Computed values

| Crystal | Symmetry | System | Functional | Remark | Result |
|---|---|---|---|---|---|
| beta-trisilicon tetranitride | - | O_N–O_i, q = 0, S = 1/2, 3-fold coordinated N site with a mean Si–N distance of 1.73 Å, approximate Cs symmetry | PBEsol on HSE06 geometries | - | combined contribution of all nitrogen atoms to the net spin magnetisation 0.44 electrons; combined contribution of all oxygen atoms to the net spin magnetisation 0.55 electrons; combined contribution of all silicon atoms to the net spin magnetisation 0.00 electrons |
| alpha-Al2O3 | R-3c | F on O's site next to a vacancy of Al, charge -1, spin 1/2, about C1 symmetry, nucleus: Al with 6 O at 1.83 to 1.99 Å, 1.93 Å from the atom with the most spin | PBEsol on HSE06 geometries | - | ²⁷Al quadrupolar coupling constant 3.25 MHz; atomic spin population (Voronoi partitioning) -0.003 electrons |
| GaN (P63mc) with Cd on 2.08% of the Ga sites (9.2×10²⁰ cm⁻³) | - | periodic array of neutral dopants, at the undoped r2SCAN lattice, no spin-orbit coupling | TASK on r2SCAN geometries | the same calculation in HSE06 missed its lab check; the mass is rough, as the band is strongly mixed | m*_opt (holes) 1.94 m0; ħω_p 0.807 eV |
| gas-phase reaction PCl2(OEt) → PCl2 + OEt | - | - | a collision-limit estimate on PBE0-D3(BJ) | not checked against measurements | log10 of the upper limit to the high-pressure-limit rate constant (s⁻¹) at 200 °C -17.9; log10 of the upper limit to the high-pressure-limit rate constant (s⁻¹) at 300 °C -11.3; log10 of the upper limit to the high-pressure-limit rate constant (s⁻¹) at 400 °C -6.7 |
| amorphous HfO2 with 6.7 OH per nm² | - | reaction O-H* + MoO2Cl2 → O-MoO2Cl* + HCl at a full inhibitor layer of butanethiol (bound by BuSH + OH* → C4H9S* + H2O; 3.3 per nm²), 1.19 nm² cell, gas at 10 Pa | transition-state theory on HSE06-D3(BJ)//r2SCAN+rVV10 | not checked against measurements; from a constrained structure, not a true saddle; one patch of a glass that a learned potential made; the top may be a constrained point on the way into the layer; with estimated vibrations | log10 k_fwd (k_fwd in s⁻¹, adsorbed reactant) at 400 °C 4.8 |
| Si(001)-(2×1) surface terminated with hydrogen except at the reaction site | - | band of the symmetric Ge-H stretch of GeH3 bonded to Si (one mode per cell) at the reacting site after the step Ge2H6(g) → GeH3* + GeH3* (at neighbouring atoms of two dimers in one row (bare Si and bare Ge)), cell area 2.4 nm² | r2SCAN+rVV10 | not checked against measurements; this method's intensities are noisy on Si and Ge, and weak ones by twofold or more; the product may have lower forms | IR intensity per cell with the field normal to the surface 29 km/mol |
| amorphous SiO2 with 4.1 Si-CH3 per nm² | - | C atom (in a molecule with no bond to the surface; bonded to 3 H and O; one of 3 alike) of intact adsorbed Si(nPr)(OMe)3, coverage 0.69 per nm² | PBEsol ΔSCF on r2SCAN+rVV10 geometries | its lab check passed, but had no case like this; one small patch, and a learned potential made the glass | BE(C 1s) relative to E_vac of the surface prior to adsorption (single-line experimental calibration) 291.32 eV |
| clean Ru(0001) surface | - | bis(cyclopentadienyl)ruthenium adsorbed, 1.01 nm² supercell | rev-vdW-DF2//r2SCAN+rVV10 | this method missed its lab check on desorption; crowded by its periodic images; the adsorbed molecule has a nearly broken bond | non-dissociative adsorption energy (negative if bound) -2.33 eV |